Calculated properties

LC-ωPBE + transition-state theory with a kT/h prefactor predicts that a •Si≡O_3 centre near the Si(001)/SiO₂ interface (model 3) (3.6 Å into the amorphous SiO2 from interface 2, total charge 0, reaction: Si• + H2O → Si-OH + H) (remark: one path at one site in one model; the bonds that change differ from those named; the products have a lower arrangement; not checked against measurements) has a log10 of the ZPE-corrected reverse rate constant in s⁻¹ at 125 °C of -1.1 and a log10 of the ZPE-corrected reverse rate constant in s⁻¹ at 400 °C of 4.8.
r²SCAN+rVV10 + transition-state theory with a kT/h prefactor predicts that an O vacancy near the interface of SiO2 on Si0.75Ge0.25(001) strained to Si (5.7 Å into the amorphous SiO2 from interface 1, total charge 0, reaction: Si-Si + HF → Si-F + H-Si) (remark: one path at one site in one model; not checked against measurements) has a log10 of the ZPE-corrected reverse rate constant in s⁻¹ at 125 °C of -32.8 and a log10 of the ZPE-corrected reverse rate constant in s⁻¹ at 400 °C of -13.9.
HISS + transition-state theory with a kT/h prefactor predicts that an O vacancy near the interface of HfO2/SiO2 on Si(110) (0.4 Å into the amorphous SiO2 from interface 3, the second interface of SiO2 with HfO2, total charge 0, reaction: Si-Si + H2 → Si-H + H-Si) (remark: one path at one site in one model; not checked against measurements) has a log10 of the ZPE-corrected reverse rate constant in s⁻¹ at 125 °C of -20.6 and a log10 of the ZPE-corrected reverse rate constant in s⁻¹ at 400 °C of -6.7.
HISS + transition-state theory with a kT/h prefactor predicts that vacant O site near the boundary between SiO₂ and GaN(1-100) (0.7 Å into the amorphous SiO2 from interface 1, total charge 0, reaction: the O vacancy + H2 → 2 H on its cations) (remark: one path at one site in one model; an end point may not be fully relaxed; the end differs between HSE06 and r2SCAN; not checked against measurements) has a log10 of the ZPE-corrected reverse rate constant in s⁻¹ at 125 °C of -1.2 and a log10 of the ZPE-corrected reverse rate constant in s⁻¹ at 400 °C of 4.8.
HSE06 + transition-state theory with a kT/h prefactor predicts that a Ge dangling bond (backed by two Si and one Ge) near the interface of SiO2 on relaxed Si0.5Ge0.5(001) (0.9 Å into the Si0.5Ge0.5 from interface 1, total charge 0, reaction: Ge-H → H in one of that atom's back bonds) (remark: one path at one site in one model; the products have a lower arrangement; this method missed its lab check) has a log10 of the ZPE-corrected reverse rate constant in s⁻¹ at 125 °C of 10.0 and a log10 of the ZPE-corrected reverse rate constant in s⁻¹ at 400 °C of 11.4.